Calculated properties

crystal; theory; remark; nearest-neighbor Pt distance at the lowest-energy site [angstrom]; height above the topmost atom of the clean surface at the most stable adsorption site [angstrom]; q_Bader at the most stable adsorption site [e]; abs(ms) of the adatom from Hirshfeld partitioning, lowest-energy adsorption site [Bohr magnetons]; hcp-site energy referenced to the fcc site [eV]
single W adatom on Pt(111) with both in-plane lattice constants reduced by 3%; r²SCAN+rVV10; the program warned about an electronic state; 2.32; 1.77; 1.07; 0.00; 0.132